Calculated properties

* monoclinic AuB3O6 [C2]: DFT (PBEsol) (remark: doubtful: it includes the strain energy of another functional's geometry) formation energy per atom -1.70 eV per atom
* HfO2 [Pca21]: DFT-LDA (remark: doubtful: it includes the strain energy of another functional's geometry) formation energy per atom -3.87 eV per atom; vs measured: HfO2 (phase not stated): formation enthalpy -1113 kJ/mol (298 K)
* SrAl2ZrO6 [R32]: DFT (PBEsol) (remark: doubtful: it includes the strain energy of another functional's geometry) formation energy per atom -3.09 eV per atom
* rhombohedral NaAsNF [R3m]: r²SCAN+D3(BJ) (remark: doubtful: it includes the strain energy of another functional's geometry) formation energy per atom -1.06 eV per atom
* trigonal MgGeAs2 [P3m1]: r2SCAN meta-GGA formation energy per atom -0.23 eV per atom
* tetragonal Sr2Cu3O4Cl2 [I4/mmm]: DFT-LDA formation energy per atom -1.75 eV per atom
* orthorhombic MnCoPd2 intermetallic [Pmmm]: MACE-MPA-0 (machine-learned potential) formation energy per atom -0.07 eV per atom
* rhombohedral scandium yttrium aluminum oxide (ScYAl2O6) [R32]: RPBE (remark: doubtful: it includes the strain energy of another functional's geometry) formation energy per atom -2.98 eV per atom
* LaYCu2Sb4 [P4mm]: DFT (PBEsol) formation energy per atom -0.71 eV per atom
* tetragonal CoCu intermetallic [P4/nmm]: SCAN (remark: doubtful: it includes the strain energy of another functional's geometry) formation energy per atom 0.06 eV per atom
* trigonal W2S3Se [P-3m1]: PET-OMat-S (machine-learned potential) (remark: doubtful: it includes the strain energy of another functional's geometry) formation energy per atom -0.72 eV per atom
* monoclinic Nb3AsP2 [Cm], ordered Cm structure with 42% unlike-atom pairs: TPSS (remark: doubtful: it includes the strain energy of another functional's geometry) formation energy per atom -0.93 eV per atom
* tetragonal hafnium zirconium oxide (Hf3ZrO8) [P-4m2]: DFT (PBE) (remark: doubtful: it includes the strain energy of another functional's geometry) formation energy per atom -3.41 eV per atom
* RbO4Cl [Cmcm]: DFT (PBEsol) formation energy per atom -0.77 eV per atom; vs measured: RbO4Cl (Pnma): formation enthalpy -437.19 kJ/mol, or -0.7552 eV/atom (298 K)
* K2HgAs [P63/mmc]: PET-MAD-S 1.6 (machine-learned potential) formation energy per atom -0.37 eV per atom
* orthorhombic strontium copper thallium oxide (Sr2CuTl2O6) [Cmce]: DFT (PBEsol) formation energy per atom -1.55 eV per atom
* orthorhombic ruthenium niobium oxide (RuNb3O8) [Immm]: DFT (PBE) (remark: doubtful: it includes the strain energy of another functional's geometry) formation energy per atom -2.26 eV per atom
* orthorhombic TaIrV intermetallic [Pnma]: DFT (PBEsol) formation energy per atom -0.22 eV per atom
* trigonal Co7Ir3 intermetallic [P3m1]: r2SCAN meta-GGA (remark: doubtful: it includes the strain energy of another functional's geometry) formation energy per atom 0.03 eV per atom
* trigonal CuGeAl2S5 [P3m1]: SevenNet-0 (machine-learned potential) (remark: doubtful: it includes the strain energy of another functional's geometry) formation energy per atom -0.56 eV per atom
* rhombohedral CuIn3 intermetallic [R-3m]: rSCAN (remark: doubtful: it includes the strain energy of another functional's geometry) formation energy per atom 0.08 eV per atom
* ZrTiCo2P2 [P-4m2]: r2SCAN meta-GGA formation energy per atom -1.01 eV per atom
* rhombohedral Ca2SiCO6 [R32]: DFT-LDA (remark: doubtful: it includes the strain energy of another functional's geometry) formation energy per atom -2.73 eV per atom
* tetragonal Hg3BN3 [P4/mmm]: r2SCAN meta-GGA formation energy per atom 0.71 eV per atom
* cubic barium bismuth iridium oxide (Ba2BiIrO6) [Fm-3m]: LAK (remark: doubtful: it includes the strain energy of another functional's geometry) formation energy per atom -1.96 eV per atom
* orthorhombic lead mercury zinc selenide (Pb3Hg3Zn2Se8) [Cmm2]: DFT (PBEsol) formation energy per atom -0.30 eV per atom
* rhombohedral Mg2Cu3Ag intermetallic [R-3m]: DFT (PBEsol) (remark: doubtful: it includes the strain energy of another functional's geometry) formation energy per atom -0.10 eV per atom
* InGaAl2N4 [Pm]: DFT (PBE) (remark: doubtful: it includes the strain energy of another functional's geometry) formation energy per atom -0.84 eV per atom
* monoclinic PtPd5Ge2Si [Pm]: DFT (PBE) formation energy per atom -0.55 eV per atom
* monoclinic TlPbI2Br [P21/m]: AM05 (remark: doubtful: it includes the strain energy of another functional's geometry) formation energy per atom -0.70 eV per atom
* hexagonal SbVSe4 [P-6m2], ferromagnetic: PBE+D3(BJ) formation energy per atom -0.26 eV per atom
* monoclinic scandium yttrium aluminum nitride (Sc4YAlN6) [C2/m]: DFT-LDA (remark: doubtful: it includes the strain energy of another functional's geometry) formation energy per atom -2.11 eV per atom